Calculated properties

rhombohedral BaPdInGa(11-20) (R3m), 6.7-Å-thick slab / PBEsol / calculated bandgap 0.00 eV
tetragonal protactinium tetrachloride(001) (I4_1/amd), 9.4-Å-thick slab / HISS / calculated bandgap 3.54 eV
orthorhombic FeGeOS (P2_12_12_1) / HISS / calculated bandgap 0.00 eV
monoclinic PtSSe (Cm), isolated sheet, 1L / r2SCAN+D3(BJ) / calculated bandgap 1.63 eV